{"compound": "RbBiTi2O6", "space_group": "R3", "method": "PBEsol", "magnetic moment [μB/atom]": 0.0}
{"compound": "Y₂Ir₂Ge₃As", "space_group": "Immm", "method": "r2SCAN", "magnetic moment [μB/atom]": 0.0}
{"compound": "MoNiP₈", "space_group": "P3̄1c", "method": "PBEsol", "magnetic moment [μB/atom]": 0.0}
{"compound": "BaPbSn", "space_group": "P3̄m1", "method": "r²SCAN+rVV10", "magnetic moment [μB/atom]": 0.0}
{"compound": "ThCoH₄", "space_group": "P2₁/m", "method": "r2SCAN", "magnetic moment [μB/atom]": 0.0}
{"compound": "ordered TlI₀.₅Br₀.₅", "space_group": "Fm3̄m", "method": "rev-vdW-DF2", "magnetic moment [μB/atom]": 0.0}
{"compound": "AlBr₃", "space_group": "R3̄", "method": "HSE06+D3", "magnetic moment [μB/atom]": 0.0}
{"compound": "YbAl2ThO6", "space_group": "Pmn21", "method": "r2SCAN", "magnetic moment [μB/atom]": 0.0}
{"compound": "PbI₂", "space_group": "Fd3̄m", "method": "r²SCAN+rVV10", "magnetic moment [μB/atom]": 0.0}
{"compound": "BeAl2Te4", "space_group": "I-42m", "method": "r²SCAN+rVV10", "magnetic moment [μB/atom]": 0.0}
{"compound": "NaCuCO3", "space_group": "P21/m", "method": "r2SCAN", "magnetic moment [μB/atom]": 0.0}
{"compound": "WTe₂", "space_group": "P6̄m2", "method": "r²SCAN+D4", "magnetic moment [μB/atom]": 0.0}
{"compound": "La₃B₂N₃", "space_group": "P2/m", "method": "r2SCAN", "magnetic moment [μB/atom]": 0.0}
{"compound": "Pb₆O(BO₃)₃F", "space_group": "Pbcm", "method": "r2SCAN", "magnetic moment [μB/atom]": 0.0}
{"compound": "RbVMoO₆", "space_group": "Pnma", "method": "r2SCAN", "magnetic moment [μB/atom]": 0.0}
{"compound": "KZnHF2", "space_group": "P4/mmm", "method": "r²SCAN+rVV10", "magnetic moment [μB/atom]": 0.0}
{"compound": "Na₂(BF₄)(BH₄)", "space_group": "P1", "method": "r2SCAN", "magnetic moment [μB/atom]": 0.0}
{"compound": "Mg₂AsBr", "space_group": "I4̄2d", "method": "HSE06+D3", "magnetic moment [μB/atom]": 0.0}
{"compound": "CaAuAl", "space_group": "Pnma", "method": "r2SCAN", "magnetic moment [μB/atom]": 0.0}
{"compound": "CdTh₂N₂", "space_group": "I4/mmm", "method": "r2SCAN", "magnetic moment [μB/atom]": 0.0}
{"compound": "Li₂PtH", "space_group": "R3̄m", "method": "r2SCAN", "magnetic moment [μB/atom]": 0.0}
{"compound": "TaWS₄", "space_group": "Pmm2", "method": "rev-vdW-DF2", "magnetic moment [μB/atom]": 0.0}
{"compound": "CaAu", "space_group": "Pm3̄m", "method": "PBEsol", "magnetic moment [μB/atom]": 0.0}
{"compound": "LiSrH₂I", "space_group": "I4mm", "method": "r2SCAN", "magnetic moment [μB/atom]": 0.0}